the reaction Ni(CH2CHCH2)(Cp)* → Ni(CH2CHCH2)* + (Cp)* on Ni/Si-terminated NiSi(111) precovered with 13.0 Si per nm² (1.16 nm² cell) was studied in rev-vdW-DF2 (remark: DFT didn't follow the whole path), where its Ni-C separation at the saddle point for the dissociating bond equals 1.99 Å, its magnitude of the TS imaginary frequency with the slab atoms held fixed equals 62 cm⁻¹, its total net Bader charge of the adsorbed species in the TS geometry equals -0.54 e and its E_ZPE(TS) − E_ZPE(IS) equals -0.05 eV.
Within rev-vdW-DF2, the reaction Ni(CH2CHCH2)(Cp)* → Ni(CH2CHCH2)* + (Cp)* on Al/Ni-terminated NiAl(110) precovered with 12.8 Al per nm² (0.94 nm² cell) (remark: DFT didn't follow the whole path) is found to have a Ni-C separation at the saddle point for the dissociating bond of 2.06 Å, a magnitude of the TS imaginary frequency with the slab atoms held fixed of 70 cm⁻¹, a total net Bader charge of the adsorbed species in the TS geometry of -0.64 e and an E_ZPE(TS) − E_ZPE(IS) of -0.07 eV.